Simulation summary

PBE gives PdCo3 (space group Pm-3m) an energy of formation of 0.07 eV/atom.
PBEsol predicts that TaGeSi (space group Fdd2) (+1% strain applied along the [100] axis) has a density of states within about 0.2 eV of the Fermi level of 0.351 states/eV per atom, an energy relative to the unstrained cell of 1.520 meV/atom and a uniaxial stress, positive in tension of 3.130 GPa.
PBE+U gives Cu2FeMo2O8 (copper iron molybdenum oxide) (space group P-1) a net moment of 0.00 μB/atom.
SCAN predicts that fluorite-type Al2Cu (under biaxial strain of -1.5% in the (001) plane) has a density of states within about 0.2 eV of the Fermi level of 0.267 states/eV per atom and a mean Fermi velocity of 11.80 10⁵ m/s.
LDA gives Ti4Cu5Ni (space group P4/mmm) (remark: doubtful) a net moment of 0.00 μB/atom.
PBEsol predicts that Mo2AgTe4 (space group Fd-3m) (on the lattice of Cr2AgTe4) has a net moment of 0.53 μB/atom.
PBEsol predicts that CdZnTi2O6 (space group R3) has a lattice constant a of 5.161 Å, a lattice constant c of 14.22 Å, a density of 5.611 g/cm³, a mean distance to the nearest neighbour of 1.927 Å, a shortest distance from Zn to its first shell of neighbours of 2.035 Å and a longest distance from Zn to its first shell of neighbours of 2.240 Å.
r²SCAN predicts that MnFe (space group P4/nmm) (+1.5% biaxial strain in the (001) plane) has a net moment of 1.73 μB/atom.
PBE+U predicts that Rb4MgFe3F12 (rubidium magnesium iron fluoride) (space group C222) has a largest spin moment on one atom of 3.800 μB.
PBEsol gives cubic BTO a lattice constant a of 3.982 Å, a density of 6.133 g/cm³ and a mean distance to the nearest neighbour of 2.156 Å. Experimentally, it has a = 4.009 Å (cubic, phase above 120 C) and a density of 6.02 g/cm³ (cubic).
LDA gives Cu2Al2SSe3 (space group C2) a mean electron mass of 0.14 m_e.
GW (G₀W₀@PBEsol) gives YScInN3 (space group I4mm) a calculated band gap of 1.47 eV.
PBE+D3(BJ) predicts that Zn6S2Se3Te (space group Cm) has a mean electron mass of 0.12 m_e.
MACE-MPA-0 (machine-learned potential) predicts that GaAlAsSb (space group R3m) (under biaxial strain of +0.8% in the (0001) plane) has a lowest optical phonon at the zone centre (negative if imaginary) of 55.14 cm⁻¹.
PBEsol gives PbHfO2S (space group Pmm2) (at 16 GPa) a longest distance from O to its first shell of neighbours of 2.006 Å and a change in volume of -9.801 %.
PBEsol predicts that bcc potassium has an elastic constant C44 of 2.83 GPa and a Poisson's ratio (Hill average) of 0.343. Experimentally, it has a C44 of 1.88 GPa (cubic, single crystal, 295 K) and a Poisson's ratio of 0.35 (bcc, 298 K, annealed).
r²SCAN gives Zn2Hg2Se3Te (space group Pm) (+2.4% uniaxial strain along [100]) a volume of 27.7 Å³/atom.
MACE-MPA-0 (machine-learned potential) predicts that the Pt-Ni-Cu-Al compound PtNiCuAl3 (space group P3m1) has a lowest optical phonon at the zone centre (negative if imaginary) of 78.17 cm⁻¹.
HSEsol gives rutile SnO2 (space group P42/mnm) a calculated smallest direct gap of 2.254 eV. Experiment gives SnO2 (P42/mnm) a band gap of 3.64 eV.
PET-MAD-S 1.6 (machine-learned potential) predicts that PX-phase PTO (-2% strain applied along the [001] axis) has an energy relative to the unstrained cell of 2.847 meV/atom and a uniaxial stress, positive in tension of -3.112 GPa.
r²SCAN+rVV10 predicts that arsenolamprite (arsenic) (at 2 gigapascals) (remark: doubtful: it relaxed to a cell whose proportions differ from the given one's by over 8%) has a density of states within about 0.2 eV of the Fermi level of 0.025 states/eV per atom.
PBE predicts that Ru4Sn3Si (ruthenium tin silicide) (space group R3) has a density of 9.858 g/cm³, a mean distance to the nearest neighbour of 2.533 Å, a lattice constant a of 7.327 Å, a lattice constant c of 8.571 Å and a mean distance from the Sn site to its 13 nearest neighbours of 2.948 Å.
LDA predicts that HfWTa2Si4 (space group Pm) has a volume of 14.9 Å³/atom.
vdW-DF2 gives Ti2GeO6 (space group C2) a volume of 17.2 Å³/atom.